DFT results

Crystal & Symmetry & Case & Functional & Remark & Result \\
\hline
cubic zirconium nitride ZrN & Fm3̄m & C bound to the N vacancy, C at a site neighboring 6 Zr & DFT (r2SCAN) & - & minimum C-Zr distance 2.28 Å; d(C–V_N) with the vacancy at the nearest ideal N site 0.00 Å \\
gas-phase dissociation GeH3(NMe2) → GeH2(NMe2) + H & - & - & B2GP-PLYP-D3(BJ)//ωB97X-D3(BJ) & not checked against measurements & bond dissociation energy at 0 K 3.28 eV \\
clean (0001) surface of cobalt & - & reaction HfI4 → HfI3* + I*, simulation cell cross-section 0.84 nm² & RPBE//r²SCAN+rVV10 & r2SCAN+rVV10 missed its lab check on barriers & barrier height measured from the adsorbed state 0.21 eV; saddle-point energy relative to the isolated reactants -1.24 eV \\
wurtzite InN & - & N-site P (PN) & hybrid DFT (HSE06) & - & dNN(P–In) at q = 0 2.43 Å; Δr(P) from the lattice site, q = 0 0.05 Å \\
monoclinic indium gallium zinc oxide InGaZnO₄ & P2/m & Ga–N complex (GaZn–NO), Ga and Zn ordered in rows, charge +1, spin 1/2, on the O site with 2 Ga and 2 Zn at a mean 2.03 Å, about Cs symmetry, nucleus: Ga with 4 O at 1.87 to 2.17 Å and 1 N at 1.96 Å, 1.96 Å from the atom with the most spin, mean of 2 alike & hybrid DFT (HSE06) & the isotropic part lacks core polarization & isotropic hf interaction constant a of ⁶⁹Ga -106 MHz; anisotropic part (A∥ − a_iso)/2 of the ⁶⁹Ga hyperfine interaction -1.49 MHz \\
I loss from CH₃I* to give CH₃* and I* on the Si-terminated (101̄1) facet of hexagonal-phase MoSi₂ & - & - & optB88-vdW//rev-vdW-DF2 & not checked against measurements; the surface itself rearranges & energy of reaction with all species adsorbed separately -1.68 eV \\
the reaction cyclo[C(CH2CH3)CH2CH2CHCH]* → EtCpH* + H* on Rh(211) & - & EtCpH: 1-ethylcyclopentadiene & RPBE//rev-vdW-DF2 & - & forward activation barrier from the adsorbed reactant 0.33 eV \\
S occupying Al sites at the coincidence-lattice interface of Al₃Sc(111) against Ta-terminated TaN(0001) (WC structure) & - & one impurity atom per 0.87 nm², near-coincidence match of 1:4 surface cells, in-plane rotation 0°, misfit accommodated by straining TaN -1.6% and -1.6% & RPBE & not checked against measurements; an idealized interface, with no sites tried inside the TaN & solute segregation energy to the energetically preferred site from a substitutional site in bulk Al₃Sc (negative if bound) -0.25 eV \\
GaN(101̄0) with adsorbed NH₂ (one per top Ga) and H (one per top N) & - & reaction N-H* + N-GaMe2* → (N)2GaMe* + CH4 (later ligand exchange; following N-H* + GaMe3 → N-GaMe2* + CH4; the grafted Ga is bonded to one N and one NH2 of the surface), periodic surface cell, 0.99 nm² & r²SCAN+rVV10 & not checked against measurements; other bonds change too & ΔE_rxn (separated products) 0.73 eV; energy change of reaction up to the adsorbed products 0.58 eV; desorption energy E_des (gaseous product) 0.15 eV \\
(10-12)[1-210] symmetric tilt grain boundary in AlB2-type TiB2 & - & - & RPBE & not checked against measurements & γGB 3.203 J m⁻² \\
hexagonal niobium silicide NbSi₂ & P6₂22 & Si self-interstitial (Siᵢ) & RPBE + defect scattering theory & not checked against measurements; another form has nearly the same energy & average residual resistivity per at.% over crystal directions, dilute limit 50.7 μΩ cm per at.% \\
the reactant complex of the gas-phase protolysis IrCl(CO)3 + N2H4 → Ir(NH2NH)(CO)3 + HCl & - & singlet & ωB97M-V//ωB97X-D3(BJ) & not checked against measurements & enthalpy change from the free reactants at 298 K -29.4 kJ/mol \\